Ni at the Rh(111)/β-Si₃N₄(0001) coincidence interface, 1.56 nm² of interface per solute atom, surface cell ratio 25:3, relative rotation 30°, residual Si₃N₄ strain 2% / 2%; r²SCAN (remark: not checked against measurements; an idealized interface, with no sites tried inside the Si3N4; the host has moments that may be an artifact; the fracture surfaces are metastable; includes a transfer of charge that parted faces wouldn't have); free-surface segregation energy of a solute from a substitutional site in bulk Rh to the Si₃N₄ fracture surface (negative if bound) 0.19 eV
Ru at the coherent interface of Rh(111) with Ru(0001), solute coverage 1 atom per 0.75 nm², 1:1 coincidence cell, 0° rotation, Ru strained -0.6% and -0.6%; r²SCAN (remark: not checked against measurements; an idealized interface, with no sites tried inside the Ru; the host has moments that may be an artifact; the conductor would break within itself first); free-surface segregation energy of a solute from a substitutional site in bulk Rh to the Rh fracture surface (negative if bound) -0.09 eV
Nb impurity at the Σ5 (210)[001] symmetric tilt grain boundary in face-centered cubic Rh, solute concentration at the boundary of 1 atom/0.81 nm²; r²SCAN (remark: not checked against measurements; the host has moments that may be an artifact); segregation energy to the free surface, referenced to a substitutional solute in bulk Rh, most favourable site on either fracture surface (negative favours segregation) -0.30 eV
Co-segregated Rh(111)/TiN(001) coincidence interface, 1.00 nm² of interface per solute atom, surface cell ratio 16:11, relative rotation 4.3°, residual TiN strain 2.4% / -0.8%; r²SCAN (remark: not checked against measurements; an idealized interface, with no sites tried inside the TiN; the host has moments that may be an artifact); free-surface segregation energy of a solute from a substitutional site in bulk Rh to the Rh fracture surface (negative if bound) -0.24 eV